Calculated properties

ordered CeAlGe0.5Si0.5 in Imm2, #44
functional: PBE+D3(BJ)
density of states within about 0.2 eV of the Fermi level: 2.108 states/eV per atom
spin polarisation near the Fermi level: 73.18 %
largest spin moment on one atom: 0.679 μB

SrGa2Al2 in Imm2, (010) surface, 6.7 Å film
functional: GGA-PBEsol
density of states within about 0.2 eV of the Fermi level: 0.523 states/eV per atom

Al3Co2 (1 0 0) in C2/m, #12, slab thickness = 3.7 Å
functional: r²SCAN
density of states within about 0.2 eV of the Fermi level: 0.520 states/eV per atom

AgAl in R-3m, (11-20) surface, 4.4 Å film
functional: GGA-PBE
density of states within about 0.2 eV of the Fermi level: 0.648 states/eV per atom